Calculated properties

DFT-LDA predicts that a thin film exposing the (100) face of InGaN2 (thickness ≈ 8 Å, indexed as {11-20} in the underlying hexagonal cell, Sc substituted for the outermost In) has a conduction band minimum below the vacuum level of 3.54 eV.

HSE gives the (1 1 0) surface plane of Ca2CdAs2 in Cmc21, no. 36 (12.4 Å slab) a conduction band minimum below the vacuum level of 2.32 eV.

HSE predicts that the (11-20) surface plane of HgGeSe in P3m1, no. 156 (7.9 Å slab) (remark: doubtful: this k-mesh is coarse for a metal) has a conduction band minimum below the vacuum level of 3.80 eV.

HISS predicts that the (1 0 0) surface plane of Zn2SnSiAs4 in I-42m, no. 121 (5.7 Å slab) has a conduction band minimum below the vacuum level of 4.93 eV.

vdW-DF-cx predicts that the (100) surface of In2TiO3 in Pnma (6.0 Å film) has a conduction band minimum below the vacuum level of 2.54 eV.

DFT-LDA predicts that the (110) surface of SrAuBiSe3 in P21/m (10.8 Å film) has a conduction band minimum below the vacuum level of 4.12 eV.

rMS-RPBEl predicts that the (1 0 0) surface plane of gallium(II) iodide in C2, no. 5 (12.4 Å slab) has a conduction band minimum below the vacuum level of 3.66 eV.

DFT-LDA predicts that a neutral Se_{Te} center in a sheet of Hf3S2SeTe3 (36-atom supercell) has a conduction band minimum below the vacuum level of 4.97 eV.

HSE12 predicts that the (110) surface of SrPS4 in P-1 (10.8 Å film) has a conduction band minimum below the vacuum level of 3.12 eV.

r²SCAN gives the (1 0 1) surface plane of scheelite-type calcium molybdate in I41/a, no. 88 (9.5 Å slab) a conduction band minimum below the vacuum level of 2.28 eV.

vdW-DF-cx predicts that the (1 0 0) surface plane of AgZn2AlSe4 in I-42m, no. 121 (14.4 Å slab) has a conduction band minimum below the vacuum level of 4.66 eV.

mBEEF gives the (10-10) surface plane of AlSnO3 in P-31m, no. 162 (8.6 Å slab) a conduction band minimum below the vacuum level of 4.97 eV.

GGA-PBEsol predicts that the (11-20) surface of RbNiBr3 in P63/mmc (7.2 Å film) (remark: not the ground state) has a conduction band minimum below the vacuum level of 4.47 eV.

GGA-PBEsol predicts that a (110) film of MgF2 (about 10 Å thick, with Br for the outermost F) has a conduction band minimum below the vacuum level of 3.78 eV.

Experiment gives CdF2 (fluorite, Fm-3m) an electron affinity of 4 eV (single crystal, photoemission yield). HSE predicts that the (110) surface of CdF2 in P42/mnm (18.1 Å film) has a conduction band minimum below the vacuum level of 4.89 eV.

HSE gives a thin film exposing the (010) face of AgInTiS3 (approximately 8 Å thick, indexed in the ordered unit cell, with Li on the outermost In sites) (remark: doubtful: this k-mesh is coarse for a metal) a conduction band minimum below the vacuum level of 4.02 eV.